Simulation summary

1. MnPd3O6 (Cmmm): Boltzmann equation in r2SCAN+U wave-like tunneling fraction of the lattice thermal conductivity at 300 K from the Boltzmann transport equation with r2SCAN+U 1.00 %, mean relative phonon linewidth at 300 K (BTE, r2SCAN+U) 0.88 %
2. Ca2Ni3O8 (C2/m): Boltzmann equation in r2SCAN+U wave-like tunneling fraction of the lattice thermal conductivity at 300 K from the Boltzmann transport equation with r2SCAN+U 1.22 %, ratio of maximum to minimum directional lattice thermal conductivity at 300 K from the Boltzmann transport equation with r2SCAN+U 1.59, r2SCAN+U BTE phonon thermal conductivity κ_ph in the direction of poorest heat conduction at 300 K 14.81 W/(m·K), mean relative phonon linewidth at 300 K (BTE, r2SCAN+U) 0.64 %, r2SCAN+U BTE lattice thermal conductivity κ_lat at 300 K, averaged over x, y and z 19.84 W/(m·K)
3. tetragonal FeCr2O4: Boltzmann equation in r2SCAN+U wave-like tunneling fraction of the lattice thermal conductivity at 300 K from the Boltzmann transport equation with r2SCAN+U 2.49 %, mean relative phonon linewidth at 300 K (BTE, r2SCAN+U) 0.91 %
4. Pr2NiTiO6 (P2_1/c): Boltzmann equation in r2SCAN+U wave-like tunneling fraction of the lattice thermal conductivity at 300 K from the Boltzmann transport equation with r2SCAN+U 8.00 %, mean fractional phonon linewidth ⟨Γ/ω⟩ at T = 300 K from r²SCAN+U 2.6 %
5. BiNiO(AsO4) (P-1): Boltzmann equation in r2SCAN+U wave-like tunneling fraction of the lattice thermal conductivity at 300 K from the Boltzmann transport equation with r2SCAN+U 4.91 %, mean relative phonon linewidth at 300 K (BTE, r2SCAN+U) 1.92 %
6. BeCr2O4 (Pnma): Boltzmann equation in r2SCAN+U wave-like tunneling fraction of the lattice thermal conductivity at 300 K from the Boltzmann transport equation with r2SCAN+U 0.85 %, mean relative phonon linewidth at 300 K (BTE, r2SCAN+U) 0.41 %
7. CaNiGe2O6 (C2/c): Boltzmann equation in r2SCAN+U wave-like tunneling fraction of the lattice thermal conductivity at 300 K from the Boltzmann transport equation with r2SCAN+U 8.66 %, mean relative phonon linewidth at 300 K (BTE, r2SCAN+U) 1.80 %
8. Cd6MnO8 (Fm-3m): Boltzmann equation in r2SCAN+U wave-like tunneling fraction of the lattice thermal conductivity at 300 K from the Boltzmann transport equation with r2SCAN+U 7.00 %, mean relative phonon linewidth at 300 K (BTE, r2SCAN+U) 3.60 %
9. Sr2Mo3O8 (P6_3mc): Boltzmann equation in r2SCAN+U wave-like tunneling fraction of the lattice thermal conductivity at 300 K from the Boltzmann transport equation with r2SCAN+U 10.94 %, ratio of maximum to minimum directional lattice thermal conductivity at 300 K from the Boltzmann transport equation with r2SCAN+U 1.38, r2SCAN+U BTE phonon thermal conductivity κ_ph in the direction of poorest heat conduction at 300 K 3.02 W/(m·K), mean relative phonon linewidth at 300 K (BTE, r2SCAN+U) 1.94 %, average lattice thermal conductivity at 300 K (r2SCAN+U) 3.40 W/(m·K)
10. FeVMoO7 (P-1): Boltzmann equation in r2SCAN+U wave-like tunneling fraction of the lattice thermal conductivity at 300 K from the Boltzmann transport equation with r2SCAN+U 35.80 %, mean relative phonon linewidth at 300 K (BTE, r2SCAN+U) 5.53 %
11. CaCu2O3 (Cmmm): Boltzmann equation in r2SCAN+U wave-like tunneling fraction of the lattice thermal conductivity at 300 K from the Boltzmann transport equation with r2SCAN+U 7.51 %, mean relative phonon linewidth at 300 K (BTE, r2SCAN+U) 4.00 %
12. K2Cu3Ge5O14 (P-1): Boltzmann equation in r2SCAN+U+rVV10 wave-like tunneling fraction of the lattice thermal conductivity at 300 K from the Boltzmann transport equation with r2SCAN+U 19.55 %, frequency-normalised mean phonon broadening at 300 K in r2SCAN+U with van der Waals interactions 3.01 %
13. MnCrF5 (C2/c): Boltzmann equation in r2SCAN+U wave-like tunneling fraction of the lattice thermal conductivity at 300 K from the Boltzmann transport equation with r2SCAN+U 32.15 %, mean relative phonon linewidth at 300 K (BTE, r2SCAN+U) 7.73 %
14. Cu2NiSiO5 (C2/m): Boltzmann equation in r2SCAN+U wave-like tunneling fraction of the lattice thermal conductivity at 300 K from the Boltzmann transport equation with r2SCAN+U 5.00 %, mean relative phonon linewidth at 300 K (BTE, r2SCAN+U) 2.30 %
15. In2V2O7 (C2/m): Boltzmann equation in r2SCAN+U wave-like tunneling fraction of the lattice thermal conductivity at 300 K from the Boltzmann transport equation with r2SCAN+U 11.48 %, mean relative phonon linewidth at 300 K (BTE, r2SCAN+U) 3.71 %
16. ZnV2O4 (I41/a): Boltzmann equation in r2SCAN+U wave-like tunneling fraction of the lattice thermal conductivity at 300 K from the Boltzmann transport equation with r2SCAN+U 1.00 %, mean relative phonon linewidth at 300 K (BTE, r2SCAN+U) 0.90 %